First-principles data

N1 Ti1 [No. 225], open step (edge ∥ [11-2]) on the (111) surface (N termination), unreconstructed single-layer step, (7 11 9) vicinal, 13.4 Å terraces, lowest-energy PBEsol edge termination at midway chemical potentials, least-coordinated atom N with 3 neighbours, 1 fewer N per period than bulk plus terraces, Ti atom with 5 neighbours within 2.53 Å
functional: GGA-PBEsol
outward relaxation perpendicular to the vicinal surface relative to the bulk-terminated position: -0.07 Å
average relative bond-length change Δd/d_bulk: -3.9 %
centre of the occupied d band (ε_d − E_F): -3.59 eV

N1 Ta1 [No. 187], (01-12)-oriented surface, WC-type structure, 16.3 Å slab relaxed in a 1×1 surface cell, cleaved between planes 0.42 Å apart, N-terminated on one side and Ta-terminated on the other, on the Ta-terminated face, for the Ta atom 1.10 Å below the topmost atom
functional: r²SCAN
remark: r2SCAN probably overstates the clean faces' magnetism
outward relaxation relative to the bulk-terminated position: 0.04 Å
lateral displacement relative to the bulk-terminated position: 0.01 Å
QTAIM atomic charge: 1.12 e
minimum Ta-N distance: 2.205 Å
local magnetic moment: 0.02 μB